First-principles data

We ran PET-OMat-S (machine-learned potential) on SnHfGe2 (P-4m2) and found that its modulus of rigidity (Hill average) is 6.57 GPa, its isotropic Young's modulus in the Voigt–Reuss–Hill (VRH) scheme is 18.91 GPa, its elastic constant C11 is 65.84 GPa, its elastic constant C12 is 40.36 GPa, its elastic constant C13 is 48.46 GPa and its elastic constant C33 is 72.28 GPa. We ran Stillinger-Weber (force field) on ordered Cd0.2Hg0.8S (R3m) and found that its modulus of rigidity (Hill average) is 27.19 GPa, its isotropic Young's modulus in the Voigt–Reuss–Hill (VRH) scheme is 71.84 GPa, its elastic constant C11 is 106.5 GPa, its elastic constant C12 is 48.56 GPa, its elastic constant C13 is 45.51 GPa and its elastic constant C33 is 110.7 GPa. When rock-salt lanthanum monoselenide (Fm-3m) is calculated with PET-OMAD-S (machine-learned potential), the modulus of rigidity (Hill average) is 18.89 GPa, the isotropic Young's modulus in the Voigt–Reuss–Hill (VRH) scheme is 52.79 GPa, the elastic constant C11 is 181.2 GPa, the elastic constant C12 is 37.68 GPa, the elastic constant C44 is 4.12 GPa and the VRH Poisson's ratio is 0.397. We ran PET-OMat-S+D3(BJ) (machine-learned potential) on YAlGa2N4 (Pm) and found that its modulus of rigidity (Hill average) is 63.44 GPa and its isotropic Young's modulus in the Voigt–Reuss–Hill (VRH) scheme is 167.1 GPa. We ran GGA-PBE on cubic PbHfO3 (Pm-3m) and found that its modulus of rigidity (Hill average) is 86.03 GPa, its isotropic Young's modulus in the Voigt–Reuss–Hill (VRH) scheme is 219.7 GPa, its elastic constant C11 is 314.2 GPa, its elastic constant C12 is 89.32 GPa, its elastic constant C44 is 71.85 GPa and its VRH Poisson's ratio is 0.277. We ran MACE-MPA-0 (machine-learned potential) on ordered NaTa0.5Nb0.5O3 (R3) and found that its modulus of rigidity (Hill average) is 57.64 GPa, its isotropic Young's modulus in the Voigt–Reuss–Hill (VRH) scheme is 147.3 GPa, its elastic constant C11 is 208.4 GPa, its elastic constant C12 is 68.79 GPa, its elastic constant C13 is 64.16 GPa and its elastic constant C33 is 186.7 GPa. We ran SevenNet-l3i5 (machine-learned potential) on FeCdSb2S2 (Pm) and found that its modulus of rigidity (Hill average) is 18.77 GPa, its isotropic Young's modulus in the Voigt–Reuss–Hill (VRH) scheme is 52.09 GPa, its VRH Poisson's ratio is 0.387, its aggregate compressional wave velocity VP is 4.037 km/s, its vt (polycrystal) is 1.731 km/s and its θD^el is 211.0 K. We ran SevenNet-0+D3(BJ) (machine-learned potential) on Si2P2O (Cmc21) and found that its modulus of rigidity (Hill average) is 20.93 GPa, its isotropic Young's modulus in the Voigt–Reuss–Hill (VRH) scheme is 52.84 GPa, its VRH Poisson's ratio is 0.262, its aggregate compressional wave velocity VP is 5.056 km/s, its vt (polycrystal) is 2.870 km/s and its θD^el is 365.7 K. We ran PET-MAD-S 1.6 (machine-learned potential) on HfWC2 (P4/mmm) (with the lattice vectors of HfTaC2) and found that its modulus of rigidity (Hill average) is 140.4 GPa, its isotropic Young's modulus in the Voigt–Reuss–Hill (VRH) scheme is 349.5 GPa, its elastic constant C11 is 399.6 GPa, its elastic constant C12 is 192.6 GPa, its elastic constant C13 is 89.00 GPa and its elastic constant C33 is 509.2 GPa. When hexagonal diamond Si (P63/mmc) is calculated with LDA, the modulus of rigidity (Hill average) is 64.72 GPa, the isotropic Young's modulus in the Voigt–Reuss–Hill (VRH) scheme is 158.8 GPa, the elastic constant C11 is 194.8 GPa, the elastic constant C12 is 54.43 GPa and the elastic constant C13 is 37.60 GPa. As measured, Si (Fd-3m) has a shear modulus of 66.2 GPa and a Young's modulus of 169 GPa (single crystal, bulk crystal). We ran PET-OMat-S (machine-learned potential) on ordered Ti1.5Hf1.5AlC2 (P-3m1) and found that its modulus of rigidity (Hill average) is 112.7 GPa, its isotropic Young's modulus in the Voigt–Reuss–Hill (VRH) scheme is 271.7 GPa, its elastic constant C11 is 317.2 GPa, its elastic constant C12 is 82.60 GPa, its elastic constant C13 is 71.70 GPa and its elastic constant C33 is 297.7 GPa. When NaLaSn2O6 (P4/mmm) (12 GPa) is calculated with revPBE+U, the modulus of rigidity (Hill average) is 82.75 GPa, the isotropic Young's modulus in the Voigt–Reuss–Hill (VRH) scheme is 217.3 GPa, the elastic constant C11 is 353.6 GPa, the elastic constant C12 is 98.84 GPa and the elastic constant C13 is 123.5 GPa.